Relaxed structures from a DFT study of the aqueous equilibrium [Hf(OH)4(H2O)2] + C7H6O2 ⇌ [Hf(C7H5O2)(OH)3(H2O)2] + H2O; ligand, in any protonation state: benzoate

They can include metastable forms and fragments. Learned potentials proposed many of the starting structures.

A dissolved species (7 C, 12 H, 1 Hf and 7 O atoms, singlet), relaxed in B3LYP-D4 in a continuum of water:
27
pbc="F F F"
Hf -2.134 1.237 0.262
O -0.257 0.43 -0.848
C 0.27 -0.034 0.215
C 1.619 -0.646 0.206
C 2.165 -1.16 1.395
C 3.437 -1.734 1.386
C 4.168 -1.797 0.193
C 3.627 -1.287 -0.993
C 2.355 -0.712 -0.989
O -0.412 0.057 1.287
H 1.589 -1.106 2.32
H 3.86 -2.133 2.31
H 5.164 -2.247 0.188
H 4.199 -1.337 -1.922
H 1.927 -0.311 -1.909
O -2.813 -0.924 -0.202
O -2.346 1.564 -2.061
O -4.09 1.72 -0.117
O -2.72 1.257 2.209
O -1.206 3.021 0.329
H -3.669 -1.021 -0.65
H -2.209 -1.555 -0.627
H -1.798 1.024 -2.653
H -3.25 1.538 -2.414
H -4.672 1.777 0.653
H -2.064 0.982 2.865
H -0.742 3.395 -0.433

A dissolved species (7 C, 10 H, 1 Hf and 6 O atoms, singlet), relaxed in B3LYP-D4 in a continuum of water:
24
pbc="F F F"
Hf -1.361 -2.235 -0.954
O 0.002 -1.193 0.512
C 0.123 -0.143 -0.212
C 0.968 0.991 0.218
C 1.067 2.137 -0.59
C 1.864 3.207 -0.184
C 2.565 3.138 1.026
C 2.469 1.997 1.832
C 1.672 0.925 1.432
O -0.517 -0.124 -1.313
H 0.517 2.183 -1.532
H 1.94 4.098 -0.812
H 3.19 3.977 1.342
H 3.018 1.946 2.776
H 1.593 0.033 2.055
O -2.743 -2.084 -2.386
O -1.854 -3.772 0.238
O 0.069 -3.147 -1.995
O -2.859 -0.968 0.312
H 0.8 -3.696 -1.682
H -2.706 -0.891 1.268
H -2.542 -3.738 0.917
H -3.475 -1.459 -2.472
H -3.8 -1.182 0.206

A dissolved species (7 C, 14 H, 1 Hf and 8 O atoms, singlet), relaxed in B3LYP-D4 in a continuum of water:
30
pbc="F F F"
Hf 0.369 -0.948 2.19
O 0.22 0.036 0.221
C -0.496 -0.057 -0.838
C -0.216 0.912 -1.942
C 0.753 1.916 -1.782
C 1.007 2.818 -2.817
C 0.297 2.722 -4.02
C -0.67 1.723 -4.185
C -0.927 0.822 -3.15
O -1.405 -0.918 -0.965
H 1.305 1.986 -0.844
H 1.761 3.598 -2.686
H 0.497 3.428 -4.83
H -1.224 1.647 -5.123
H -1.679 0.042 -3.275
O -0.397 -2.241 3.577
O 1.832 -0.955 4.068
O 0.298 0.954 2.917
O 2.247 -1.438 1.543
O -1.943 -0.53 1.842
O -0.291 -2.652 0.739
H -1.224 -2.713 3.406
H 2.704 -1.277 3.786
H 1.506 -1.607 4.711
H -0.271 1.586 2.456
H 2.368 -1.538 0.588
H -2.188 -0.669 0.905
H -2.549 -1.085 2.358
H -0.822 -2.233 0.011
H -0.861 -3.327 1.14

A dissolved species (7 C, 10 H, 1 Hf and 6 O atoms, singlet), relaxed in B3LYP-D4 in a continuum of water:
24
pbc="F F F"
Hf -0.646 1.336 2.796
O -0.055 0.272 0.886
C -0.253 0.44 -0.34
C 0.258 -0.529 -1.332
C 0.027 -0.339 -2.705
C 0.516 -1.266 -3.626
C 1.235 -2.382 -3.182
C 1.467 -2.574 -1.814
C 0.98 -1.651 -0.889
O -0.912 1.464 -0.79
H -0.533 0.532 -3.048
H 0.336 -1.119 -4.693
H 1.617 -3.107 -3.905
H 2.028 -3.445 -1.469
H 1.156 -1.792 0.178
O -1.615 -0.373 3.23
O -1.242 2.376 4.343
O 1.33 1.376 3.173
O -1.415 2.6 1.345
H -1.206 2.06 0.035
H -1.511 -1.163 2.681
H -1.555 3.002 5.001
H 1.96 0.904 2.61
H -1.963 3.378 1.513

A dissolved species with 12 outer waters (7 C, 36 H, 1 Hf and 19 O atoms, singlet), relaxed in B3LYP-D4 in a continuum of water:
63
pbc="F F F"
Hf -0.015 0.129 0.175
O 1.687 -0.987 -0.97
C 2.327 -1.253 0.097
C 3.615 -1.975 0.076
C 4.283 -2.251 1.281
C 5.499 -2.933 1.261
C 6.052 -3.341 0.04
C 5.389 -3.066 -1.162
C 4.173 -2.384 -1.147
O 1.796 -0.863 1.189
H 3.844 -1.931 2.227
H 6.019 -3.149 2.197
H 7.005 -3.875 0.026
H 5.823 -3.384 -2.113
H 3.651 -2.166 -2.08
O -0.821 -1.966 0.081
O -0.485 0.258 -2.096
O -1.998 0.771 0.055
O -0.38 0.451 2.186
O 0.99 1.858 -0.104
H -1.604 -2.144 0.683
H -1.103 -2.295 -0.82
H -0.002 -0.376 -2.679
H -1.445 0.111 -2.294
H -2.485 0.773 0.891
H 0.381 0.375 2.784
H 0.82 2.415 -0.888
O -1.346 2.994 2.463
H -0.967 2.082 2.357
H -1.237 3.403 1.591
O 2.561 0.725 3.394
H 2.346 1.595 2.986
H 2.506 0.096 2.65
O 0.777 -1.801 -3.394
H 1.297 -1.742 -4.21
H 1.416 -1.752 -2.652
O -4.061 2.184 -3.108
H -3.586 2.64 -2.371
H -4.999 2.377 -2.964
O -2.718 -0.322 3.318
H -1.827 -0.054 2.972
H -3.285 0.452 3.104
O -1.696 -2.717 -2.351
H -2.292 -1.948 -2.465
H -0.903 -2.499 -2.881
O -2.483 3.151 -1.069
H -2.299 2.296 -0.585
H -2.767 3.787 -0.397
O -0.086 3.067 -2.513
H -0.164 2.099 -2.626
H -0.911 3.286 -2.027
O 1.821 3.128 2.13
H 0.984 3.369 2.561
H 1.531 2.703 1.279
O -2.921 -2.427 1.65
H -2.947 -1.648 2.271
H -3.728 -2.357 1.118
O -3.151 -0.263 -2.152
H -2.942 0.055 -1.236
H -3.577 0.513 -2.586
O -3.963 2.107 2.613
H -3.067 2.514 2.519
H -4.331 2.103 1.716

A dissolved species with 12 outer waters (7 C, 36 H, 1 Hf and 19 O atoms, singlet), relaxed in B3LYP-D4 in a continuum of water:
63
pbc="F F F"
Hf -0.453 0.23 0.475
O 1.344 -0.734 -0.689
C 1.972 -1.029 0.38
C 3.29 -1.703 0.344
C 3.955 -1.997 1.547
C 5.194 -2.638 1.52
C 5.775 -2.986 0.295
C 5.116 -2.694 -0.905
C 3.877 -2.053 -0.883
O 1.414 -0.723 1.478
H 3.495 -1.723 2.497
H 5.709 -2.866 2.456
H 6.745 -3.489 0.276
H 5.571 -2.966 -1.86
H 3.362 -1.825 -1.817
O -1.12 -1.895 0.28
O -0.966 0.237 -1.713
O -2.343 1.134 0.333
O -0.909 0.309 2.491
O 0.615 1.942 0.346
H -2.056 -2.117 0.577
H -0.977 -2.34 -0.599
H -0.4 -0.234 -2.367
H -1.849 0.393 -2.14
H -2.633 1.561 1.159
H -0.153 0.318 3.117
H 0.637 2.449 -0.491
O 0.254 3.22 -2.17
H 0.515 4.147 -2.276
H -0.724 3.238 -2.005
O 2.397 2.334 2.314
H 1.754 2.251 1.556
H 2.406 3.276 2.539
O 1.288 0.713 4.248
H 0.996 1.272 4.982
H 1.716 1.336 3.608
O -2.912 -1.204 3.485
H -2.165 -0.641 3.143
H -3.546 -0.575 3.862
O -0.685 -3.086 -2.113
H -1.513 -3.334 -2.553
H -0.27 -2.431 -2.708
O -3.59 -2.35 1.092
H -4.035 -1.657 0.552
H -3.473 -1.943 1.987
O -2.418 3.045 -1.562
H -2.398 2.389 -0.806
H -2.861 3.834 -1.217
O 0.86 -0.977 -3.365
H 1.011 -0.091 -3.779
H 1.385 -0.962 -2.538
O -3.344 0.745 -2.894
H -3.255 1.686 -2.636
H -3.908 0.36 -2.187
O -2.686 2.245 3.043
H -1.954 1.577 2.955
H -2.244 3.106 3.022
O -4.449 -0.238 -0.511
H -3.682 0.305 -0.155
H -5.25 0.218 -0.214
O 1.149 1.61 -4.245
H 0.626 1.827 -5.031
H 0.791 2.191 -3.531

A dissolved species with 12 outer waters (7 C, 34 H, 1 Hf and 18 O atoms, singlet), relaxed in B3LYP-D4 in a continuum of water:
60
pbc="F F F"
Hf -0.687 -0.917 -0.665
O 1.15 -0.015 0.363
C 1.201 0.994 -0.42
C 2.231 2.039 -0.275
C 2.218 3.16 -1.124
C 3.189 4.15 -0.983
C 4.178 4.026 0
C 4.197 2.91 0.845
C 3.227 1.916 0.709
O 0.314 1.051 -1.337
H 1.445 3.251 -1.888
H 3.178 5.021 -1.643
H 4.939 4.804 0.109
H 4.97 2.814 1.61
H 3.241 1.042 1.36
O -2.32 -0.799 -1.813
O -1.063 -2.355 0.669
O 0.548 -1.974 -1.859
O -1.687 0.58 0.725
H 1.365 -2.364 -1.469
H -1.426 0.673 1.683
H -1.389 -2.198 1.583
H -2.452 -0.127 -2.531
H -2.665 0.47 0.691
O 0.586 -2.849 3.819
H 0.709 -3.164 4.727
H -0.378 -2.675 3.724
O -4.213 -0.254 0.077
H -3.688 -0.511 -0.726
H -4.948 0.292 -0.24
O -1.986 -1.911 3.277
H -1.789 -0.957 3.389
H -2.93 -1.96 2.985
O 2.783 -3.051 -0.547
H 3.261 -2.293 -0.179
H 2.23 -3.394 0.201
O -1.452 3.074 -2.051
H -0.774 2.442 -1.728
H -2.001 3.266 -1.277
O 1.508 -0.297 3.141
H 1.518 -0.257 2.162
H 1.275 -1.227 3.367
O -0.983 0.692 3.292
H -1.086 1.493 3.827
H -0.022 0.432 3.335
O 1.425 -0.686 -4.059
H 1.877 -1.352 -4.598
H 1.096 -1.179 -3.257
O -0.559 0.561 -5.453
H 0.15 0.072 -4.96
H -0.842 -0.045 -6.155
O -4.498 -2.03 2.186
H -4.458 -1.409 1.42
H -5.241 -1.719 2.725
O 1.013 -4.012 1.284
H 1.072 -3.757 2.228
H 0.243 -3.469 0.973
O -2.623 1.144 -3.714
H -2.279 1.893 -3.176
H -1.901 0.947 -4.358

A dissolved species with 12 outer waters (7 C, 34 H, 1 Hf and 18 O atoms, singlet), relaxed in B3LYP-D4 in a continuum of water:
60
pbc="F F F"
Hf -0.863 0.33 -0.521
O 0.944 0.932 0.765
C 0.75 2.18 0.558
C 1.639 3.207 1.139
C 1.354 4.569 0.944
C 2.192 5.54 1.492
C 3.317 5.156 2.232
C 3.606 3.799 2.425
C 2.769 2.824 1.881
O -0.243 2.496 -0.176
H 0.475 4.859 0.366
H 1.97 6.599 1.342
H 3.974 5.918 2.66
H 4.485 3.502 3
H 2.991 1.766 2.025
O -2.617 0.652 -1.467
O -0.781 -1.636 -0.075
O 0.326 0.206 -2.13
O -1.907 0.695 1.431
H 1.277 -0.044 -2.078
H -1.655 0.204 2.275
H -1.004 -2.085 0.77
H -2.831 0.042 -2.219
H -2.893 0.712 1.345
O 1.693 -2.728 -0.458
H 1.508 -3.439 -1.117
H 0.813 -2.283 -0.351
O -1.151 -0.623 3.573
H -0.168 -0.515 3.519
H -1.281 -1.546 3.263
O -1.652 -3.23 -2.086
H -1.372 -2.659 -1.321
H -2.31 -3.842 -1.721
O 1.564 -0.487 3.102
H 1.468 0.032 2.277
H 1.686 -1.416 2.806
O 1.668 -3.16 2.22
H 1.805 -3.13 1.238
H 2.277 -3.831 2.562
O -2.923 -1.158 -3.539
H -2.159 -0.783 -4.039
H -2.54 -1.935 -3.075
O 0.786 -4.538 -2.357
H -0.108 -4.118 -2.356
H 1.141 -4.372 -3.244
O -0.659 0.009 -4.631
H -0.235 0.084 -3.733
H -0.097 -0.605 -5.127
O -1.068 -3.071 2.296
H -0.103 -3.278 2.355
H -1.532 -3.92 2.337
O 2.938 -0.699 -1.809
H 2.59 -1.461 -1.279
H 3.408 -0.143 -1.17
O -4.473 0.835 0.531
H -4.996 0.023 0.607
H -3.952 0.732 -0.306
O -3.032 3.253 -2.271
H -2.902 2.313 -1.995
H -3.907 3.269 -2.684

A dissolved species with 12 outer waters (7 C, 38 H, 1 Hf and 20 O atoms, singlet), relaxed in B3LYP-D4 in a continuum of water:
66
pbc="F F F"
Hf -0.203 -0.053 -0.332
O -0.122 1.071 -2.224
C -0.896 1.558 -3.119
C -0.238 2.149 -4.331
C 1.159 2.117 -4.471
C 1.766 2.668 -5.601
C 0.982 3.257 -6.6
C -0.411 3.293 -6.466
C -1.019 2.741 -5.337
O -2.148 1.564 -3.023
H 1.766 1.657 -3.69
H 2.853 2.638 -5.704
H 1.458 3.689 -7.484
H -1.025 3.753 -7.244
H -2.104 2.768 -5.229
O -1.204 -1.371 0.939
O 1.111 -0.417 1.487
O 0.169 1.857 0.423
O 1.513 -0.887 -1.1
O -2.297 0.71 -0.563
O -1.071 -1.552 -1.889
H -2.077 -1.67 0.65
H 2.076 -0.34 1.336
H 0.906 0.011 2.364
H -0.121 2.572 -0.162
H 1.577 -0.984 -2.06
H -2.472 1.032 -1.493
H -3.103 0.269 -0.178
H -2.04 -1.554 -1.938
H -0.8 -2.5 -1.72
O 2.869 2.252 3.748
H 2.91 2.262 2.756
H 3.694 1.831 4.031
O 0.589 0.722 3.862
H -0.088 1.382 3.566
H 1.426 1.239 3.954
O -4.398 -0.334 0.707
H -4.479 -1.299 0.671
H -4.089 -0.131 1.625
O 0.425 -3.56 1.217
H -0.113 -2.731 1.129
H 0.122 -3.932 2.077
O 3.672 -0.601 0.443
H 3.004 -0.705 -0.287
H 3.677 -1.494 0.858
O -3.344 0.408 3.123
H -3.929 0.58 3.875
H -2.698 -0.275 3.433
O -1.286 2.342 2.707
H -2.053 1.733 2.754
H -0.84 2.158 1.841
O 3.174 -3.174 1.476
H 3.353 -3.282 2.422
H 2.193 -3.271 1.394
O -1.324 -1.404 3.594
H -0.606 -0.82 3.904
H -1.232 -1.388 2.597
O 2.838 2.229 1.004
H 1.879 2.094 0.783
H 3.259 1.376 0.79
O -0.236 -4.05 -1.395
H -0.921 -4.728 -1.502
H -0.016 -4.048 -0.431
O -0.614 -4.084 3.764
H 0.057 -4.215 4.45
H -0.859 -3.128 3.823

A dissolved species with 12 outer waters (7 C, 38 H, 1 Hf and 20 O atoms, singlet), relaxed in B3LYP-D4 in a continuum of water:
66
pbc="F F F"
Hf 0.562 0.467 0.569
O 0.69 1.54 -1.353
C 0.549 1.324 -2.603
C 0.459 2.518 -3.501
C 0.483 3.815 -2.963
C 0.391 4.925 -3.804
C 0.275 4.748 -5.188
C 0.25 3.457 -5.729
C 0.342 2.346 -4.89
O 0.482 0.166 -3.097
H 0.573 3.948 -1.884
H 0.411 5.932 -3.38
H 0.204 5.618 -5.846
H 0.161 3.318 -6.809
H 0.324 1.339 -5.309
O -0.249 -1.042 1.747
O 1.67 0.74 2.555
O 0.011 2.317 1.344
O 2.573 0.128 0.203
O -1.602 0.675 -0.117
O 0.381 -1.258 -0.908
H -0.849 -1.631 1.253
H 2.398 0.116 2.791
H 1.161 1.009 3.346
H -0.706 2.753 0.863
H 2.801 -0.168 -0.69
H -2.011 0.305 -0.936
H -2.312 0.62 0.581
H 0.359 -0.896 -1.837
H -0.375 -1.881 -0.762
O -1.896 -0.228 3.755
H -1.489 0.627 4.01
H -1.267 -0.569 3.068
O 6.471 -0.108 2.72
H 6.473 0.473 3.496
H 5.523 -0.36 2.598
O -1.008 -4.732 1.885
H -0.388 -4.194 2.435
H -0.491 -5.5 1.599
O -1.574 -2.93 -0.124
H -2.512 -2.646 -0.049
H -1.42 -3.629 0.556
O 3.852 -0.833 2.348
H 3.699 -1.803 2.45
H 3.509 -0.59 1.446
O -3.592 0.38 1.656
H -3.096 0.122 2.471
H -3.889 -0.455 1.235
O 3.281 -3.507 2.677
H 3.721 -3.891 3.451
H 2.337 -3.383 2.95
O 0.662 -3.013 3.256
H 0.382 -2.2 2.74
H 0.436 -2.83 4.181
O -0.312 2.07 3.977
H -0.276 2.324 3.011
H -0.185 2.886 4.482
O -3.123 -0.247 -2.18
H -2.652 -0.537 -3.006
H -3.695 0.486 -2.455
O -4.084 -1.769 -0.102
H -3.869 -1.272 -0.928
H -4.893 -2.267 -0.292
O -1.688 -0.852 -4.394
H -1.509 -1.796 -4.521
H -0.844 -0.476 -4.048
